| formula | case | method | remark | result |
|---|---|---|---|---|
| hydroxylated α-cristobalite SiO2(101) with 4.9 single silanols per nm² | reaction O-H* + SbBr3 → O-SbBr2* + HBr (first ligand exchange), cell cross-section 1.63 nm² parallel to the surface | transition-state theory on HSE06-D3(BJ)//r²SCAN+rVV10 | r2SCAN+rVV10 missed its lab check on barriers; a higher saddle may lie on the way; the products lie above the transition state | log10 of the rate of crossing the barrier in s⁻¹ (from the gas at 1 Torr, per free site, 100 °C) 1.0; log10 of the rate of crossing the barrier in s⁻¹ (from the gas at 1 Torr, per free site, 200 °C) 0.8; log10 of the rate of crossing the barrier in s⁻¹ (from the gas at 1 Torr, per free site, 300 °C) 0.7; log10 of the rate of crossing the barrier in s⁻¹ (from the gas at 1 Torr, per free site, 400 °C) 0.6; log10 of the rate constant of crossing the barrier in s⁻¹ (from the adsorbed state, 100 °C) 2.1; log10 of the rate constant of crossing the barrier in s⁻¹ (from the adsorbed state, 200 °C) 4.2 |
| Ge(100)-(2×1), with one H on each dimer atom | etch step (*Ge)2(*GeH)GeBr + H2O(g) → (*Ge)2GeBr(OH) + *GeH2 (H2O breaking the Ge-Ge dimer bond), 1.28 nm² cell | transition-state theory on r²SCAN+rVV10 | this method missed its lab check on barriers | log10 of the rate of crossing the barrier in s⁻¹ (from the gas at 1 Torr, per free site, 25 °C) -15.7; log10 of the rate of crossing the barrier in s⁻¹ (from the gas at 1 Torr, per free site, 250 °C) -7.9; log10 of the rate of crossing the barrier in s⁻¹ (from the gas at 1 Torr, per free site, 600 °C) -3.7; log10 of the rate constant of crossing the barrier in s⁻¹ (from the adsorbed state, 25 °C) -10.7; log10 of the rate constant of crossing the barrier in s⁻¹ (from the adsorbed state, 250 °C) -1.2; log10 of the rate constant of crossing the barrier in s⁻¹ (from the adsorbed state, 600 °C) 3.8 |
| H-terminated Si(110) (one H per surface Si atom) | etch step (*Si)(*SiH)2Si(OH) + HF(g) → (*SiH)2SiF(OH) + *SiH (HF breaking the Si-Si back bond), computational cell spanning 1.25 nm² in the surface plane | transition-state theory on RPBE//r²SCAN+rVV10 | r2SCAN+rVV10 missed its lab check on barriers | log10 of the rate of crossing the barrier in s⁻¹ (from the gas at 1 Torr, per free site, 25 °C) -26.6; log10 of the rate of crossing the barrier in s⁻¹ (from the gas at 1 Torr, per free site, 250 °C) -13.8; log10 of the rate of crossing the barrier in s⁻¹ (from the gas at 1 Torr, per free site, 600 °C) -6.8; log10 of the rate constant of crossing the barrier in s⁻¹ (from the adsorbed state, 25 °C) -20.3; log10 of the rate constant of crossing the barrier in s⁻¹ (from the adsorbed state, 250 °C) -6.2 |
| hydroxylated (010) surface of β-Ga2O3 with terminal and bridging OH densities of 5.8 and 5.8 nm⁻², respectively | reaction O-GaEt2* + N2O → O-GaEt(OEt)* + N2 (oxidant's insertion; following O-H* + GaEt3 → O-GaEt2* + C2H6; the grafted Ga is bonded to one O and one OH of the surface), cell cross-section 1.37 nm² parallel to the surface | transition-state theory on r²SCAN+rVV10 | not checked against measurements | log10 of the rate of crossing the barrier in s⁻¹ (from the gas at 1 Torr, per free site, 100 °C) -18.8; log10 of the rate of crossing the barrier in s⁻¹ (from the gas at 1 Torr, per free site, 200 °C) -14.2; log10 of the rate of crossing the barrier in s⁻¹ (from the gas at 1 Torr, per free site, 300 °C) -11.1; log10 of the rate of crossing the barrier in s⁻¹ (from the gas at 1 Torr, per free site, 400 °C) -8.9; log10 of the rate constant of crossing the barrier in s⁻¹ (from the adsorbed state, 100 °C) -14.1; log10 of the rate constant of crossing the barrier in s⁻¹ (from the adsorbed state, 200 °C) -8.4 |